DFT results

With PW91, we obtain for the (11-20) surface of InGaAsSb in R3m (4.4 Å film) (remark: doubtful: it includes the strain energy of another functional's geometry) a γ_surf of 0.4 J/m². With BLYP, we obtain for the (010) surface of GeSiP2 in Cm (3.5 Å film) (remark: doubtful: it includes the strain energy of another functional's geometry) a γ_surf of 0.0 J/m².